Computed values

Q: What does GGA-PBEsol give for HfZr$_{2}$TaMo$_{2}$ (space group Imm2, No. 44) (-3% biaxial strain in the (001) plane)?
A: The unit-cell parameter a is 5.071 Å, the lattice constant b is 5.560 Å, the unit-cell edge length c is 7.875 Å, the ρ$_{calc}$ is 10.98 g/cm^3, the average distance from each atom to its closest neighbor is 2.771 Å and the minimum first-shell distance around Zr is 2.721 Å.

Task: estimate the GGA-PBEsol result for CdZnTe$_{2}$ (space group P$\bar{4}$m2, No. 115) (-1.5% uniaxial strain along [100], other dimensions held).
Answer: average distance from each atom to its closest neighbor 2.669 Å, minimum first-shell distance around Cd 2.781 Å and maximum distance from Cd to its first-shell neighbors 2.784 Å

Q: What does GGA-PBEsol give for Mg$_{2}$ScTa (space group Pmm2, No. 25) (-1% biaxial strain in the (001) plane)?
A: The mean atomic volume is 20.0 A^3/atom.

Q: What does HSE06+D3(BJ) give for rhombohedral In$_{2}$O$_{3}$?
A: The computed VBM–CBM gap is 2.75 eV.
Measurements on In2O3 (R-3c) find an optical gap of 3.7 eV (corundum (α)).

Q: What does PBE+D3(BJ) give for Li$_{2}$Zn$_{2}$GaSb (space group Pm, No. 6) (-3.6% biaxial strain in the (001) plane)?
A: The computed VBM–CBM gap is 0.00 eV.

Q: What does WC give for anti-ThCr2Si2-type La$_{2}$BiO$_{2}$?
A: The mean density of states in a window of roughly ±0.2 eV centred on E$_{F}$ is 0.159 states/eV per atom.

Task: estimate the MACE-MPA-0 (machine-learned potential) result for Pb2HfNbO6 (space group P4mm).
Answer: enthalpy of formation -2.39 eV/atom

Q: What does PBE+D3(BJ) give for HfSSe (space group P$\bar{3}$m1, No. 164) (P-3m1 order with 12% unlike pairs)?
A: The energy relative to the P3m1 ordering with 25% unlike pairs is -0.279 meV/atom.